Calculated properties

TiTe<sub>2</sub> (P6<sub>3</sub>mc) by HSE06+D3(BJ) (remark: doubtful: it includes the strain energy of another functional's geometry) -> formation energy -0.79 eV atom⁻¹; vs experiment: TiTe2 (P-3m1): formation enthalpy -50.9 kcal/mol
CuAgIn<sub>2</sub>Sn<sub>2</sub>Se<sub>8</sub> (Imm2) by DFT (r2SCAN) -> volume 25.2 Å^3/atom
NiCu<sub>5</sub>Al<sub>6</sub> (Cmmm), (010) surface plane, t<sub>film</sub> = 18.5 Å by HSE12s -> calculated energy gap 0.00 eV
In<sub>2</sub>Ga<sub>3</sub>As<sub>3</sub>Sb<sub>2</sub> (Imm2) by hybrid DFT (HSE06) -> calculated direct gap E<sub>g</sub>,dir 0.206 eV
CrMo<sub>2</sub>CN<sub>2</sub> (P-6m2), (11-20) surface plane, t<sub>film</sub> = 7.0 Å by r²SCAN+rVV10 -> WF 4.52 eV
AgVF<sub>6</sub> (R-3), neutral v<sub>V</sub>, 32 atoms per supercell by WC (remark: doubtful) -> total spin magnetic moment of the cell 0.413 μB, largest atomic spin magnetic moment 0.059 μB
TiAl<sub>6</sub> (C2/m) by TM -> average DOS within approximately ±0.2 eV of the Fermi level 0.672 states/eV per atom
TiIrPdCu (F-43m) by HSE12s -> calculated energy gap 0.00 eV
Ni<sub>2</sub>Cu (C2/c), (100) surface plane, t<sub>film</sub> = 9.5 Å by hybrid DFT (HSE06) (remark: doubtful: the cells may be in different spin or electronic states, so their differences needn't come from the stated change) -> average DOS within approximately ±0.2 eV of the Fermi level 0.263 states/eV per atom, near-E<sub>F</sub> spin polarization -7.09 %, largest atomic spin magnetic moment 1.050 μB
MgAg<sub>2</sub>GeTe<sub>4</sub> (I-42m), (100) surface plane, t<sub>film</sub> = 15.8 Å by DFT (r2SCAN) -> electron affinity (EA) 5.32 eV
FeIr<sub>2</sub>Zn (P4/mmm), Al<sub>Zn</sub>, site fraction 1/8 by DFT (r2SCAN) -> average DOS within approximately ±0.4 eV of the Fermi level 0.643 states/eV per atom, near-E<sub>F</sub> spin polarization -1.25 %, total spin magnetic moment of the cell 0.321 μB, largest atomic spin magnetic moment 3.047 μB
NbWSSe<sub>3</sub> (Pmn2<sub>1</sub>) by HSE06+D3(BJ) -> calculated energy gap 0.00 eV
ZrTa<sub>2</sub>WC<sub>4</sub> (R3m), (11-20) surface plane, t<sub>film</sub> = 4.7 Å by DFT (PBEsol) -> average DOS within approximately ±0.2 eV of the Fermi level 0.540 states/eV per atom
Mo3Al8 (C2/m), Sb substituting for Mo (11-fold site), 1 in 9 by DFT (PBEsol) -> average DOS within approximately ±0.4 eV of the Fermi level 0.344 states/eV per atom
PbSn<sub>5</sub>Se<sub>6</sub> (C2/m), (010) surface plane, t<sub>film</sub> = 12.7 Å by DFT (r2SCAN) -> γ<sub>surf</sub> 0.19 J/m²
Ag<sub>2</sub>TeO<sub>3</sub> (P2<sub>1</sub>/c), (001) surface plane, t<sub>film</sub> = 7.2 Å by MS1 (remark: doubtful: it includes the strain energy of another functional's geometry) -> γ<sub>surf</sub> 0.25 J/m²
antiperovskite Co<sub>3</sub>PdN, neutral V<sub>N</sub>, 40-site supercell, all Δμ = 0 relative to the elemental phases by MACE-MPA-0 (machine-learned potential) -> E<sub>form</sub> 0.69 eV
SrCdSbBr (R-3m), As<sub>Sb</sub>, site fraction 1/8 by r²SCAN+D3(BJ) -> substitution energy -0.23 eV
LaYZn2In2 (P-3m1) by AM05 -> average DOS within approximately ±0.2 eV of the Fermi level 0.596 states/eV per atom
Ga<sub>5</sub>P<sub>2</sub>AsSb<sub>2</sub> (C2) by DFT (r2SCAN) -> lattice parameter along the a axis 5.764 angstrom, b-axis lattice constant 28.87 angstrom, unit-cell edge length c 4.074 angstrom
BaMg<sub>2</sub>AgGa (I4mm), neutral V<sub>Ba</sub>, 25-site supercell, all Δμ = 0 relative to the elemental phases by DFT (r2SCAN) -> E<sub>form</sub> 2.83 eV
Ba<sub>2</sub>LaO<sub>3</sub> (Immm), (010) surface plane, t<sub>film</sub> = 10.6 Å by hybrid DFT (HSE06) -> average DOS within approximately ±0.2 eV of the Fermi level 0.263 states/eV per atom
ScHf<sub>2</sub>Fe<sub>9</sub> (R-3m), neutral V<sub>Hf</sub>, 36-site supercell, all Δμ = 0 relative to the elemental phases by TM (remark: doubtful: it includes the strain energy of another functional's geometry) -> E<sub>form</sub> 2.39 eV
ordered Rb<sub>0.8</sub>K<sub>0.2</sub>F (I4/m), (110) surface plane, t<sub>film</sub> = 12.4 Å by DFT (LDA) -> valence band maximum below the vacuum level 5.83 eV